According to HSE06, orthorhombic As₂CaSrZn (space group Cmc2₁, orthorhombic) has a volume of 25.3 Å³/atom.